First-principles data

| crystal | space group | theory | remark | onset of direct absorption at 1 per μm [eV] | calculated onset above band gap [eV] | onset of direct absorption at 10 per μm [eV] | direct absorption at 589 nm [per μm] | efficiency of an ideal solar cell 0.5 μm thick by direct absorption [%] |
|---|---|---|---|---|---|---|---|---|
| NbCu2SmSr2O8 | I4/mcm, no. 140 | r²SCAN shifted to the HSE06 gap | 4f levels left out | 3.23 | 0.65 | 3.33 | 0.00 | 2.0 |
| Na2NdSmS4 | P2/m | r²SCAN shifted to the HSE06 gap | 4f levels left out | 3.69 | 0.61 | 3.76 | 0.00 | 0.5 |
| Mn3Rb4Cl10 | I4/mmm, no. 139 | r²SCAN+U+rVV10 shifted to the HSE06 gap | - | 5.67 | 0.25 | 5.78 | 0.00 | 0.0 |
| AcYNa2S4 | P2/m, no. 10 | r²SCAN+rVV10 shifted to the HSE06 gap | - | 3.72 | 0.37 | 3.96 | 0.00 | 0.5 |
| RbH3P2O6 | P-1, no. 2 | r²SCAN shifted to the HSE06 gap | - | 7.44 | 0.10 | 7.80 | 0.00 | 0.0 |
| Sc2Se3O10 | P21/c, no. 14 | r²SCAN shifted to the HSE06 gap | - | 5.76 | 0.10 | 6.05 | 0.00 | 0.0 |
| lithium trifluoroberyllate | C2/c, no. 15 | r²SCAN shifted to the HSE06 gap | - | 10.82 | 0.11 | 11.46 | 0.00 | 0.0 |
| C14H16CdN10O8 | P-1, no. 2 | r²SCAN+rVV10 shifted to the HSE06 gap | - | 4.21 | 0.21 | 4.22 | 0.00 | 0.0 |
| PbGaF5 | C2/c | r²SCAN shifted to the HSE06 gap + spin-orbit coupling | - | 6.11 | 0.20 | 6.24 | 0.00 | 0.0 |
| ScMg2PN4 | Pmn21, no. 31 | r²SCAN shifted to the HSE06 gap | - | 4.39 | 0.36 | 5.09 | 0.00 | 0.0 |
| Li4SnO4 | Cmcm | r²SCAN shifted to the HSE06 gap | - | 4.52 | 0.02 | 4.91 | 0.00 | 0.0 |
| Cr2Mn3Li5O10 | P-1, no. 2 | r²SCAN+U shifted to the HSE06 gap | - | 2.86 | 0.07 | 2.93 | 0.00 | 6.0 |
| CdCsAsSe3 | P21/c, no. 14 | r²SCAN+rVV10 shifted to the HSE06 gap | - | 2.87 | 0.04 | 3.04 | 0.00 | 6.2 |
| LaNaRb2Cl6 | P21/c, no. 14 | r²SCAN+rVV10 shifted to the HSE06 gap | - | 6.91 | 0.09 | 6.95 | 0.00 | 0.0 |
| C6H16I2N2Pt | C2/c, no. 15 | r²SCAN+rVV10 shifted to the HSE06 gap | - | 3.54 | 0.03 | 3.88 | 0.00 | 1.1 |
| neodymium orthoniobate | C2/c, no. 15 | r²SCAN shifted to the HSE06 gap | 4f levels left out | 5.38 | 0.09 | 5.77 | 0.00 | 0.0 |
| C10H12BrNO3S | P21, no. 4 | r²SCAN+rVV10 shifted to the HSE06 gap | - | 4.66 | 0.06 | 4.76 | 0.00 | 0.0 |
| ZnAu2S4O16 | Fdd2, no. 43 | r²SCAN shifted to the HSE06 gap | - | 3.70 | 0.12 | 3.79 | 0.00 | 0.6 |
| C10H8Br2CdN2 | C2/c, no. 15 | r²SCAN+rVV10 shifted to the HSE06 gap | - | 3.63 | 0.08 | 4.07 | 0.00 | 0.6 |
| KCeSiSe4 | P21 | r²SCAN+rVV10 shifted to the HSE06 gap | - | 3.09 | 0.14 | 4.97 | 0.00 | 1.5 |
| Zn4MnS5 | Cm | r²SCAN shifted to the HSE06 gap | - | 3.43 | 0.07 | 4.06 | 0.00 | 1.6 |
| NaCaCrCl6 | P-31c | r²SCAN+U+rVV10 shifted to the HSE06 gap | - | 4.21 | 0.10 | 4.81 | 0.00 | 0.0 |
| Zn2K2O3 | C2/m, no. 12 | r²SCAN shifted to the HSE06 gap | - | 3.15 | 0.05 | 4.14 | 0.00 | 3.0 |
| KZnBP2O8 | C2/c | r²SCAN shifted to the HSE06 gap | - | 7.37 | 0.51 | 8.28 | 0.00 | 0.0 |
| K2Pt(OH)6 | P-3 | r²SCAN+rVV10 shifted to the HSE06 gap | - | 4.88 | 0.34 | 5.06 | 0.00 | 0.0 |
| Cu2Pt(NH3)2(CN)6 | P-3m1, no. 164 | r²SCAN+rVV10 shifted to the HSE06 gap | - | 3.85 | 0.01 | 3.96 | 0.00 | 0.2 |
| VP4O12 | C2/c, no. 15 | r²SCAN+U shifted to the HSE06 gap | - | 3.24 | 0.07 | 3.88 | 0.00 | 0.8 |
| NpO2H2Cl | P21/m, no. 11 | r²SCAN shifted to the HSE06 gap | - | 3.67 | 0.02 | 5.41 | 0.00 | 0.6 |
| C4H14B5NO11 | P-1, no. 2 | r²SCAN+rVV10 shifted to the HSE06 gap | - | 7.39 | 0.36 | 9.11 | 0.00 | 0.0 |
| SrCdP2O7 | P21/c | r²SCAN shifted to the HSE06 gap | - | 6.55 | 0.86 | 7.35 | 0.00 | 0.0 |
| C16H28N2O16S2 | P-1, no. 2 | r²SCAN+rVV10 shifted to the HSE06 gap | - | 4.13 | 0.10 | 4.25 | 0.00 | 0.0 |
| TiZnBaSe4 | P4/nbm, no. 125 | r²SCAN+rVV10 shifted to the HSE06 gap | - | 3.15 | 0.52 | 3.31 | 0.00 | 2.7 |